Calculated properties

hydroxylated (0001) surface of α-quartz SiO2 with 9.7 geminal silanol groups nm⁻², etch step (*O)2Si(OH)2 + H2O(g) → (*O)Si(OH)3 + *OH (H2O breaking the Si-O back bond), A = 1.44 nm² per surface cell by r2SCAN+rVV10 -> length of the newly formed Si-O bond in the product 1.63 angstrom, length of the newly formed O-H bond in the product 0.98 angstrom